Calculated properties

Ce2In4GaBi [I4/mmm] was studied in DFT-r2SCAN, where its energy gain of the FM state over the most stable alternative spin configuration equals -1 meV per magnetic atom.
Fe$_2$Cs$_5$P$_4$ [C2] was studied in DFT-r2SCAN, where its largest local moment equals 2.66 μB, its magnetisation μ$_{0M}$ equals 0.00 T and its energy gain of the FM state over the most stable alternative spin configuration equals -227.6 meV per magnetic atom.
AuSbF$_8$ [P$\bar{1}$] was studied in r²SCAN+D4, where its magnetization M equals 0.0 μ_B/atom.
CH$_4$O$_2$Se [P2$_1$] was studied in r²SCAN+D4, where its magnetization M equals 0.0 μ_B/atom.
FeRb$_3$O$_2$ [P4$_2$/mnm] was studied in DFT-r2SCAN, where its calculated band gap equals 1.7 eV.
Within DFT-PBE, tantalum phosphide (TaP) [P$\bar{6}$m2] is found to have a volumetric mass density of 11.05 g/cm3, an E$_{coh}$ of 6.76 eV/atom and a DOS at E$_F$ of 0.15 per eV per atom. In the lab, TaP (NbAs type, I41md) shows a density of 10.9 g/cm³.
AcLiTeF$_2$ [R$\bar{3}$m] was studied in DFT-HSE06, where its calculated band gap equals 3.5 eV.
Within DFT-PBE, Fe5Sc3O12 [P1] is found to have an average volume per atom of 11 Å³ per atom.
Within DFT-PBE, B3P3N8 [P-6] is found to have a G of 170 GPa and a modulus of elasticity in tension of 420 GPa.
Within DFT-r2SCAN, IrOs$_3$W [P2$_1$/m] is found to have a G of 244 GPa and a modulus of elasticity in tension of 607 GPa.
Ni$_3$TlRbS$_4$ [R3m] was studied in r²SCAN+rVV10, where its calculated minimum direct band gap equals 1.09 eV.
CrSI [P4$_2$/mmc] was studied in DFT-PBE, where its magnetization M equals 1.0 μ_B/atom.
V$_2$SiC [P6$_3$/mmc] was studied in DFT-r2SCAN, where its volumetric mass density equals 5.27 g/cm3, its E$_{coh}$ equals 5.99 eV/atom and its DOS at E$_F$ equals 0.48 per eV per atom.
Within r²SCAN+U, Mn2V3O8 [R-3] is found to have a volumetric mass density of 4.35 g/cm3.
PbTi$_3$ [Pm$\bar{3}$m] was studied in DFT-PBE, where its calculated band gap equals 0.0 eV.
Within DFT-HSE06, AsSeI [P2$_1$/c] is found to have a calculated minimum direct band gap of 2.21 eV.
Within r²SCAN+rVV10, SnMnO$_4$ [I4$_1$md] is found to have a calculated band gap of 1.4 eV.
Within DFT-r2SCAN, Gd2Al3Ge4 [Cmce] is found to have an average volume per atom of 19 Å³ per atom.
Within r²SCAN+U, WMnCuCl$_6$ [P3] is found to have a volumetric mass density of 4.00 g/cm3.
Within r²SCAN linear response, manganese phosphorus triselenide (MnPSe$_3$) [R$\bar{3}$] is found to have a molecular-field Néel point from a linear-response calculation of 159 K.
NiMnCa$_2$Si$_2$ [P4/nmm] was studied in DFT-r2SCAN, where its largest local moment equals 3.70 μB, its magnetisation μ$_{0M}$ equals 0.00 T, its spin polarization ratio at the Fermi energy (absolute value) equals 0.0 % and its energy gain of the FM state over the most stable alternative spin configuration equals -289 meV per magnetic atom.
Sc2Rh [I4/mcm] was studied in the RPA on formation and cohesion (on PBEsol's orbitals), where its compound formation energy from RPA total energies equals -0.67 eV/atom and its E$_{coh}$ (RPA) equals 4.89 eV/atom.
Within DFT-r2SCAN, Na$_3$Ni$_2$S$_2$O$_8$F$_3$ [Fmm2] is found to have an average volume per atom of 12 Å³ per atom.
Within DFT-PBE, NiAsP [Pmn21] is found to have a formation energy per atom of -0.3 eV/atom.
Within r²SCAN+rVV10, Th$_2$OCl [P4/nmm] is found to have a formation energy per atom of -2.1 eV/atom.
HoPtSn [P-62m] was studied in DFT-r2SCAN, where its formation energy per atom equals -1.2 eV/atom.
CsAgCu2Se2 [C2/m] (no spin) was studied in DFT-PBE, where its volumetric mass density equals 4.46 g/cm3 and its E$_{coh}$ equals 3.06 eV/atom.
NiLi$_2$Ge [I4/mmm] was studied in DFT-r2SCAN, where its magnetization M equals 0.0 μ_B/atom.
Co6Rh [R-3] was studied in DFT-r2SCAN, where its magnetization M equals 1.8 μ_B/atom.
Within DFT-PBE, CrLiNaO$_4$ [I$\bar{4}$] is found to have a volumetric mass density of 2.30 g/cm3, an energy relative to competing phases of 20 meV atom⁻¹ and an E$_{coh}$ of 4.76 eV/atom.
Sr$_2$Na$_2$NCl$_3$ [R$\bar{3}$m] was studied in DFT-r2SCAN, where its formation energy per atom equals -1.9 eV/atom.
AuNi$_4$Gd [F$\bar{4}$3m] was studied in DFT-r2SCAN, where its G equals 66.5 GPa and its modulus of elasticity in tension equals 175 GPa.